r²SCAN+rVV10 run on fluorinated α-Al2O3(0001), with 10.2 F per nm², ligand transfer F* + TiCl4 → Cl* + TiFCl3, which hands Cl to a top Al atom (originally bonded to 2 O and 2 F), 1.37 nm² cell (remark: this method missed its lab check on barriers; a higher saddle may lie on the way; a lower path may exist; the starting site has a lower form) finished: activation energy from the adsorbed state = 0.07 eV, transition state energy with respect to the separated reactants = -0.79 eV, barrier for the reverse step, starting from the adsorbed products = 0.23 eV, overall barrier height with desorption, max(E_j − E_i) for state j after state i = 1.01 eV
r²SCAN+rVV10//rev-vdW-DF2 run on reaction Mo((CH3)3CNH)(NH)* → Mo((CH3)3CNH2)N* on Mo/N-terminated β-Mo2N(001) (remark: this method puts whole depositions too far uphill) finished: reaction energy at infinite separation of the adsorbed species = 0.83 eV